crystal; space group; system; theory; remark; result
WPd4Au; Pmmm; (110) surface, 4.5 Å film; r²SCAN; doubtful: the average over energy may be far from the value at the Fermi level itself, and can even change the other way; density of states within about 0.2 eV of the Fermi energy 0.581 states/eV per atom
trigonal ordered WSe1.5Te0.5; #156; neutral Se vacancy (V_Se) (site 3 of 6), 36 atoms/cell; GW (G0W0@r2SCAN); -; calculated energy of the lowest unoccupied state relative to the highest occupied state 0.400 eV
RbLiRuF6; P312; -; HSEsol; -; calculated Eg 2.45 eV
hexagonal Mg3RuRh2Sn3; #189; -; PET-OMat-S (machine-learned potential); -; incompressibility 101 GPa
SnGe5Si8; Cm; neutral Ge vacancy (next to 1 Ge, 1 Si and 2 Sn), 42-atom cell, from the pure elements; r²SCAN; -; formation energy E_f 1.90 eV
β-magnesium molybdate; -; Cr on the Mg site (Cr_Mg) (site 1 of 2), substitution level 1/4; r²SCAN; -; "lattice parameter a 10.30 Å; b-axis length 9.313 Å; c 7.024 Å; average distance from the dopant site to its 6 nearest neighbors 2.084 Å; relative change in mean atomic volume 0.077 %"
tetragonal Mg3ZrPd4; #123; neutral antisite Zr on the Pd sublattice (Zr_Pd) (8-fold site), 32-atom cell, chemical potentials of the pure elements; r²SCAN; -; formation energy E_f 2.85 eV
orthorhombic In4Al2P3As3; #25; neutral In vacancy (V_In) (site 4 of 4), 24-atom cell, chemical potentials of the pure elements; r²SCAN; -; formation energy E_f 3.22 eV